Computed values

SiO$_{2}$/Si(001) interface with N substituted for Si, modeled with a dimer, sheet concentration of 1.69×10¹⁴ atoms/cm² | r²SCAN (remark: another sort of site lies lower; energies inside the oxide are probably several eV too high; a lone dopant may differ; an idealized interface; this method failed its lab check) | energy relative to the main interface site (as an interstitial, in the interior of Si): 0.93 eV | energy relative to the main interface site (in place of Si, in the interior of Si): 1.11 eV | energy relative to the main interface site (in place of Si, in the sixth atomic layer of Si): 1.08 eV | energy relative to the main interface site (in place of Si, in the third atomic layer of Si): 0.75 eV | energy relative to the main interface site (in place of Si, in the second atomic layer of Si): 0.00 eV | energy relative to the main interface site (in place of Si, in the first atomic layer of Si): 1.64 eV
C-doped ZrSi$_{2}$(010)/Si(001) interface (C on Si site), sheet concentration of 1.69×10¹⁴ atoms/cm² | HSE (remark: another sort of site lies lower; the contact is strongly strained; a lone dopant may differ; an idealized interface; the same calculation in r2SCAN failed its lab check) | energy relative to the main interface site (in place of Si, in the interior of Si): 0.14 eV | energy relative to the main interface site (in place of Si, in the third atomic layer of Si): 0.17 eV | energy relative to the main interface site (in place of Si, in the first atomic layer of Si): 0.00 eV | energy relative to the main interface site (as an interstitial, in the interface): -0.45 eV | energy relative to the main interface site (in place of Si, in the interior of ZrSi2): 1.51 eV
substitutional Mg on Ge or Si sites at the Ge/Si(110) interface, sheet concentration of 1.59×10¹⁴ atoms/cm² | HSE | energy relative to the main interface site (in place of Si, in the interior of Si): 1.02 eV | energy relative to the main interface site (in place of Ge, in the second atomic layer of Ge): 0.00 eV | energy relative to the main interface site (in place of Ge, in the interior of Ge): -0.07 eV
N in place of Ge or Si at the interface of Si on Si0.75Ge0.25(001), 1.66×10¹⁴ per cm² | HSE (remark: another sort of site lies lower; the alloy is an ordered stand-in; a nearly equal site gives another shift) | energy relative to the main interface site (in place of Ge, in the interior of Si0.75Ge0.25): 0.02 eV | energy relative to the main interface site (in place of Si, in the third atomic layer of Si0.75Ge0.25): 0.03 eV | energy relative to the main interface site (in place of Si, in the second atomic layer of Si0.75Ge0.25): 0.00 eV | energy relative to the main interface site (as an interstitial, in the interface): -0.46 eV | energy relative to the main interface site (in place of Si, in the interior of Si): 0.12 eV
NiGe(001) contact to Ge(001) with silicon substituted for germanium at the interface, sheet concentration of 1.03×10¹⁴ atoms/cm² | HSE (remark: the contact is strongly strained; an idealized interface; the same calculation in r2SCAN failed its lab check) | energy relative to the main interface site (in place of Ge, in the interior of Ge): 0.38 eV | energy relative to the main interface site (in place of Ge, in the third atomic layer of Ge): 0.33 eV | energy relative to the main interface site (in place of Ge, in the sixth atomic layer of NiGe): 0.00 eV | energy relative to the main interface site (in place of Ge, in the interior of NiGe): 0.05 eV
interfacial Y occupying the Ni site in the NiSi$_{0.5}$Ge$_{0.5}$(010)/Si$_{0.5}$Ge$_{0.5}$(001) junction, sheet concentration of 1.62×10¹⁴ atoms/cm² | HSE (remark: another sort of site lies lower; a lone dopant may differ; an idealized interface; the same calculation in r2SCAN failed its lab check) | energy relative to the main interface site (in place of Ge, in the second atomic layer of NiSi0.5Ge0.5): -0.49 eV | energy relative to the main interface site (in place of Ni, in the second atomic layer of NiSi0.5Ge0.5): 0.00 eV | energy relative to the main interface site (in place of Ni, in the interior of NiSi0.5Ge0.5): 1.95 eV
C in place of Si at the interface of C49-TiSi2(010) on Si(001), 1.69×10¹⁴ per cm² | r²SCAN (remark: another sort of site lies lower; the contact is strongly strained; a lone dopant may differ; an idealized interface; this method failed its lab check) | energy relative to the main interface site (in place of Si, in the interior of Si): 0.77 eV | energy relative to the main interface site (in place of Si, in the sixth atomic layer of Si): 0.76 eV | energy relative to the main interface site (in place of Si, in the third atomic layer of Si): 0.45 eV | energy relative to the main interface site (in place of Si, in the second atomic layer of Si): 0.26 eV | energy relative to the main interface site (in place of Si, in the first atomic layer of Si): 0.40 eV | energy relative to the main interface site (as an interstitial, in the interface): -0.57 eV
Si$_{0.75}$Ge$_{0.25}$ on (110) Si with Te substitution for either Ge or Si at the interface, sheet concentration of 1.19×10¹⁴ atoms/cm² | r²SCAN (remark: the alloy is an ordered stand-in) | energy relative to the main interface site (in place of Si, in the interior of Si): 0.05 eV | energy relative to the main interface site (in place of Si, in the fifth atomic layer of Si): 0.06 eV | energy relative to the main interface site (in place of Si, in the third atomic layer of Si): 0.06 eV | energy relative to the main interface site (in place of Si, in the second atomic layer of Si): 0.06 eV | energy relative to the main interface site (in place of Si, in the first atomic layer of Si): 0.04 eV | energy relative to the main interface site (in place of Ge, in the first atomic layer of Si0.75Ge0.25): 0.00 eV
interfacial Se occupying the Si site in the C54-TiSi$_{2}$(111)/Si(001) contact, sheet concentration of 1.12×10¹⁴ atoms/cm² | r²SCAN (remark: an idealized interface; this method failed its lab check) | energy relative to the main interface site (in place of Si, in the interior of Si): 1.94 eV | energy relative to the main interface site (in place of Si, in the seventh atomic layer of Si): 1.87 eV | energy relative to the main interface site (in place of Si, in the third atomic layer of Si): 0.51 eV | energy relative to the main interface site (in place of Si, in the first atomic layer of Si): 0.06 eV | energy relative to the main interface site (in place of Si, in the second atomic layer of C54-TiSi2): 0.00 eV | energy relative to the main interface site (in place of Si, in the interior of C54-TiSi2): 0.73 eV
P substituting for Si at the TiC(111)/4H-SiC(0001) interface, sheet concentration of 3.05×10¹⁴ atoms/cm² | HSE (remark: a lone dopant may differ; an idealized interface; the same calculation in r2SCAN failed its lab check on Si and Ge) | energy relative to the main interface site (in place of Si, in the interior of 4H-SiC): 1.71 eV | energy relative to the main interface site (in place of Si, in the third atomic layer of 4H-SiC): 0.85 eV | energy relative to the main interface site (in place of Si, in the first atomic layer of 4H-SiC): 0.00 eV
Cl interstitial at the NiGe(101)/Ge(111) interface, sheet concentration of 1.79×10¹⁴ atoms/cm² | r²SCAN (remark: another sort of site lies lower; a lone dopant may differ; an idealized interface; this method failed its lab check) | energy relative to the main interface site (as an interstitial, in the interior of Ge): 2.55 eV | energy relative to the main interface site (in place of Ge, in the first atomic layer of NiGe): -0.48 eV | energy relative to the main interface site (as an interstitial, in the interface): 0.00 eV | energy relative to the main interface site (in place of Ge, in the interior of NiGe): 1.89 eV | energy relative to the main interface site (as an interstitial, in the interior of NiGe): 3.88 eV
F as an interstitial at the interface of Er3Si5(11-21) on Si(001), 1.69×10¹⁴ per cm² | r²SCAN (remark: a lone dopant may differ; an idealized interface; this method failed its lab check) | energy relative to the main interface site (as an interstitial, in the interior of Si): 2.87 eV | energy relative to the main interface site (as an interstitial, in the interface): 0.00 eV | energy relative to the main interface site (as an interstitial, in the interior of Er3Si5): 0.63 eV
PtSi(001) contact to Si(001) with boron substituted for silicon at the interface, sheet concentration of 0.84×10¹⁴ atoms/cm² | r²SCAN (remark: another sort of site lies lower; an idealized interface; this method failed its lab check) | energy relative to the main interface site (in place of Si, in the interior of Si): 0.65 eV | energy relative to the main interface site (in place of Si, in the seventh atomic layer of Si): 0.62 eV | energy relative to the main interface site (in place of Si, in the third atomic layer of Si): 0.43 eV | energy relative to the main interface site (in place of Si, in the second atomic layer of Si): 0.27 eV | energy relative to the main interface site (in place of Si, in the first atomic layer of Si): 0.00 eV | energy relative to the main interface site (in place of Pt, in the interior of PtSi): 0.76 eV
Ga in place of Ge or Si at the interface of PtSi(110) on Si0.5Ge0.5(111), 1.25×10¹⁴ per cm² | r²SCAN (remark: an idealized interface; this method failed its lab check) | energy relative to the main interface site (in place of Ge, in the interior of Si0.5Ge0.5): 0.78 eV | energy relative to the main interface site (in place of Si, in the interior of Si0.5Ge0.5): 0.75 eV | energy relative to the main interface site (in place of Si, in the sixth atomic layer of Si0.5Ge0.5): 0.74 eV | energy relative to the main interface site (in place of Si, in the third atomic layer of Si0.5Ge0.5): 0.67 eV | energy relative to the main interface site (in place of Ge, in the first atomic layer of Si0.5Ge0.5): 0.71 eV | energy relative to the main interface site (in place of Si, in the third atomic layer of PtSi): 0.07 eV
B in place of Ge at the interface of GeO2 on Ge(001), 1.55×10¹⁴ per cm² | r²SCAN (remark: energies inside the insulator are largely the cost of charging the slab; a lone dopant may differ; an idealized interface; this method failed its lab check) | energy relative to the main interface site (in place of Ge, in the interior of Ge): 2.43 eV | energy relative to the main interface site (in place of Ge, in the sixth atomic layer of Ge): 2.38 eV | energy relative to the main interface site (in place of Ge, in the third atomic layer of Ge): 2.37 eV | energy relative to the main interface site (in place of Ge, in the first atomic layer of Ge): 0.65 eV | energy relative to the main interface site (in place of Ge, in the interface): 0.00 eV | energy relative to the main interface site (in place of Ge, in the interior of GeO2): 1.54 eV
Se in place of Ge or Si at the interface of Ge on Si0.25Ge0.75(001), 1.59×10¹⁴ per cm² | r²SCAN (remark: the alloy is an ordered stand-in) | energy relative to the main interface site (in place of Ge, in the interior of Si0.25Ge0.75): 0.06 eV | energy relative to the main interface site (in place of Si, in the interior of Si0.25Ge0.75): 0.13 eV | energy relative to the main interface site (in place of Si, in the sixth atomic layer of Si0.25Ge0.75): 0.13 eV | energy relative to the main interface site (in place of Ge, in the third atomic layer of Si0.25Ge0.75): 0.01 eV | energy relative to the main interface site (in place of Ge, in the second atomic layer of Si0.25Ge0.75): 0.00 eV | energy relative to the main interface site (in place of Ge, in the first atomic layer of Si0.25Ge0.75): 0.09 eV